ReMo2SnS8 (P3m1) by PBE+D3(BJ) -> E_form -0.6 eV/atom
Na2CoGeO4 (Pmn21), spins ferromagnetic by WC (remark: doubtful: it includes the strain energy of another functional's geometry) -> E_form -1.5 eV/atom
Mn2NiGaN (P4/mmm) by BLYP (remark: doubtful) -> E_form -0.3 eV/atom
anti-Ruddlesden-Popper Sr4P2O (I4/mmm) by SevenNet-l3i5 (machine-learned potential) -> E_form -1.5 eV/atom